DFT results

r2SCAN predicts that In$_4$AuSr (space group Cmcm) has a plasma frequency of 4.63 eV, a rms Fermi velocity of 8.51 ×10⁵ m/s, a resistivity times mean free path of 21.2 ×10⁻¹⁶ Ω m², a lowest plasma frequency of 4.33 eV, a highest plasma frequency of 5.07 eV and a resistivity times mean free path along best axis of 19.1 ×10⁻¹⁶ Ω m².
r2SCAN predicts that TiNbMn4 (space group R3m) has a plasma frequency of 3.25 eV, a rms Fermi velocity of 2.59 ×10⁵ m/s, a resistivity times mean free path of 13.1 ×10⁻¹⁶ Ω m², a lowest plasma frequency of 2.88 eV, a highest plasma frequency of 3.88 eV and a resistivity times mean free path along best axis of 9.47 ×10⁻¹⁶ Ω m².
r2SCAN predicts that La2Pd4Ge3Si (space group P-4m2) has a plasma frequency of 4.58 eV, a rms Fermi velocity of 5.37 ×10⁵ m/s, a resistivity times mean free path of 13.1 ×10⁻¹⁶ Ω m², a lowest plasma frequency of 3.06 eV, a highest plasma frequency of 5.18 eV and a resistivity times mean free path along best axis of 10.5 ×10⁻¹⁶ Ω m².
r2SCAN gives HgCa$_2$ (space group Pnma) a plasma frequency of 2.91 eV, a rms Fermi velocity of 3.53 ×10⁵ m/s, a resistivity times mean free path of 22.7 ×10⁻¹⁶ Ω m², a lowest plasma frequency of 2.18 eV, a highest plasma frequency of 3.90 eV and a resistivity times mean free path along best axis of 14.2 ×10⁻¹⁶ Ω m².